Simulation summary

reaction between adsorbed cyclopentadienyl and an adsorbed oxygen atom on iridium (211) giving cyclo[CCHCHCHCH] and OH (both adsorbed) | RPBE//rev-vdW-DF2 (remark: not checked against measurements) | reaction energy with each species adsorbed separately: 0.79 eV
amorphous SiO2 with 4.1×10¹⁴ OH/cm², reaction Ru(C6H6)(chd) → Ru(C6H6)* + chd (Ru(C6H6)(chd) = (benzene)(1,3-cyclohexadiene)ruthenium) at a full inhibitor layer of bis(dimethylamino)dimethylsilane (bound by SiMe2(NMe2)2 + H* → SiC4H12N* + C2H7N; 2.1 per nm²), less one molecule per cell,, 1.45 nm² cell | optB88-vdW//r2SCAN+rVV10 (remark: not checked against measurements; one patch of a glass that a learned potential made; other bonds change too; the reference layer relaxed to a lower form; the slab has a lower form) | ΔE, separated reactants → separated products: 1.16 eV
amorphous WO3 with 4.1 OH per nm² (a model of tungsten's native oxide), reaction O-H* + Ru(EtCp)(NC4H4) → O-Ru(NC4H4)* + EtCpH (Ru(EtCp)(NC4H4) = (ethylcyclopentadienyl)(pyrrolyl)ruthenium), 1.46 nm² cell | r2SCAN+rVV10 (remark: not checked against measurements; one patch of a glass that a learned potential made) | energy of the adsorbed products relative to the separated reactants: -0.31 eV | ΔE, separated reactants → separated products: 1.13 eV | desorption energy of the gaseous by-product: 1.45 eV
CH3OH* → CH3* + OH* on Rh(111) precovered with 6.0 Cl atoms/nm², 1.01 nm² cell | rev-vdW-DF2 (remark: not checked against measurements) | reaction energy with each species adsorbed separately: 0.31 eV